crystal  space group  system  functional  remark  result
(11-20) Mg2CdZnO4 surface  P3m1  6.7 Å thick  LDA  doubtful: it includes the strain energy of another functional's geometry  surface energy σ 1.25 J/m^2
TiCu2F8  P-3m1  -  BLYP  doubtful  ΔE_f -2.35 eV atom⁻¹
InGa5AsSb5  P3m1  Sb_Ga^× (site 5 of 5), 36-atom supercell, elemental reference states  LDA  doubtful: it includes the strain energy of another functional's geometry  formation enthalpy 1.57 eV
(110) LaAuSn surface  F-43m  7.3 Å thick  HSE06  -  calculated bandgap 0.00 eV
Sc3Co2Pd  P4/mmm  (110) surface, 6.7 Å film  BEEF-vdW  -  total magnetic moment per atom 0.07 μ_B/atom
V9W4  R-3m  neutral W vacancy (16-fold site), 52-atom cell, V-rich  LDA  doubtful: it includes the strain energy of another functional's geometry  formation enthalpy 6.00 eV
cubic perovskite BaNbO3  Pm-3m  Gd substituting for Nb, 1 in 7  PBEsol  -  DOS within ~0.4 eV of E_F 0.223 states/eV per atom; spin polarisation near the Fermi level -1.35 %; M_tot per cell 6.949 μB; highest spin magnetic moment among all atomic sites 6.799 μB
TaAlB  C2/c  C substituting for B, 1 in 10  r2SCAN  -  lattice parameter a 3.303 Å; lattice constant b 14.60 Å; cell length c 3.077 Å; mean dopant-site bond length (CN = 2) 1.731 Å; relative change in volume per atom -0.586 %
(100) InGaTe3 surface  C2  19.1 Å thick  HSE06  doubtful: the cell's symmetry or starting geometry may have kept it from a lower structure  mean distance to the closest neighbouring atom 2.639 Å; distance between the top and bottom atomic planes of the slab 18.64 Å; minimum distance between any two atoms 2.501 Å
La3CrAlS7  P63  -  WC  -  calculated largest gap near E_F 0.269 eV; calculated ε(lowest unoccupied) − ε(highest occupied) 0.064 eV
(110) RhInBi surface  F-43m  11.4 Å thick  HSE06  doubtful: it includes the strain energy of another functional's geometry  surface energy σ 0.79 J/m^2
LaAg9Zn3  P-1  Zn_Ag^× (14-fold site), 26 atoms/cell  r2SCAN  -  DOS within ~0.4 eV of E_F 0.384 states/eV per atom
(100) CoPdSi surface  P4/nmm  7.0 Å thick  BEEF-vdW  doubtful: it includes the strain energy of another functional's geometry  surface energy σ 1.96 J/m^2
LaPdSi  I41md  (100) surface, 8.5 Å film  HSE06  -  DOS within ~0.2 eV of E_F 0.403 states/eV per atom
CsCl-type PdAl  -  Hf_Pd, substituted fraction x = 1/16  PBEsol  -  DOS within ~0.4 eV of E_F 0.430 states/eV per atom
CaMnIrGe2  I-4m2  (100) surface, 6.0 Å film  v2-sregTM  -  DOS within ~0.2 eV of E_F 0.486 states/eV per atom; spin polarisation near the Fermi level -0.63 %; highest spin magnetic moment among all atomic sites 3.431 μB
In5AsSb4  Cm  In_Sb^× (site 3 of 4), 30-atom supercell, elemental reference states  r2SCAN+rVV10  doubtful  formation enthalpy 1.50 eV
Pt2InS3  P-3m1  Cd substituting for In, 16.7% Cd  HSE06  -  DOS within ~0.4 eV of E_F 0.177 states/eV per atom
(110) MgPd5Ag4 surface  P4/mmm  6.7 Å thick  r2SCAN  doubtful: the cells may differ in a second way, such as a distortion that only some of them made, so their differences needn't come from the stated change  DOS within ~0.2 eV of E_F 0.237 states/eV per atom
(11-20) BaRhTeO6 surface  P312  5.2 Å thick  PBEsol  -  highest spin magnetic moment among all atomic sites 0.434 μB
Mg2CoBr6  P-31m  -  r2SCAN+rVV10  doubtful  CBM effective mass 4.53 m_e
Cr2AlC  R-3m  (11-20) surface, 4.2 Å film  PBEsol  -  total magnetic moment per atom 0.80 μ_B/atom
(010) NbCrTe5 surface  P21/m  9.3 Å thick  r2SCAN  -  calculated bandgap 0.00 eV
Ta4NbW5  P4/mmm  Sn_Nb, substituted fraction x = 1/4  r2SCAN+SOC  -  energy of substitution 1.47 eV
Ga2BiSbO8  Cmmm  -  PBEsol  -  mean atomic volume 11.3 A^3/atom
Ga2NP  Cm  -  HSE06  -  calculated largest gap near E_F 0.678 eV; calculated ε(lowest unoccupied) − ε(highest occupied) 0.678 eV
Mg4Cd4S2AsTe5  P2  middle pair  HSE06  doubtful: it includes the strain energy of another functional's geometry  pair interaction energy E_int (negative values indicate attraction) -0.029 eV
BaCa2Mg  -  (110) surface slab, ~12 Å thick, indexed on the ordered crystal's axes, outermost Ca replaced by La  HSEsol  -  WF 2.76 eV
Zr2CoZn  P4/mmm  Ti_Zr, substituted fraction x = 1/16  PBEsol+DMFT  -  largest screened d-shell local moment in the paramagnetic phase 0.519 μB; maximum equal-time d-shell moment 1.662 μB
beta-lead(IV) oxide  -  Sr_Pb, substituted fraction x = 1/8  r2SCAN  doubtful  energy of substitution -0.17 eV
NiMn2O4  Imma  -  PBEsol  -  highest spin magnetic moment among all atomic sites 3.811 μB
(001) clinopyroxene CaZnGe2O6 surface  C2/c  5.2 Å thick  PBEsol  doubtful: this method may have relaxed the cell to another structure than the given one  electron affinity (EA) 4.18 eV